Simulation summary

The band of the O-H stretch of hydrogen-bonded OH bonded to Hf and Si (one mode per cell) at the reacting site before the step O-HfCl3* + MeOH → O-HfCl2(OMe)* + HCl (earlier: HfCl4 binds at O-H and loses Cl as HCl) on α-cristobalite SiO2(101) with 4.9 single silanols per nm² (1.6 nm² cell) was studied in rev-vdW-DF2 (remark: not checked against measurements), where its infrared intensity (per cell, field normal to the surface) equals 1.0 km/mol.